DFT results

When calcium substituting for hafnium in monoclinic hafnium oxide (space group P21/c, No. 14) (charge -1, spin 1/2, about C1 symmetry, nucleus: Hf with 7 O at 2.05 to 2.24 Å, 3.84 Å from the atom with the most spin) is calculated with PBEsol on HSE06 geometries (remark: this charge is never the stable one; the isotropic part lacks core polarization), the A_iso(¹⁷⁷Hf) is -3.64 MHz and the dipolar ¹⁷⁷Hf hyperfine coupling constant T (A∥ = a_iso + 2T) is -0.06 MHz.